First-principles data

Hf4FeNi intermetallic [P4/mmm, No. 123], same cell size and shape as Ti4FeNi | r²SCAN | density of states within about 0.2 eV of the Fermi level: 0.734 states/eV per atom
Bi4P2Se3 [P-3m1, No. 164] | TASK | electron effective mass: 0.16 electron masses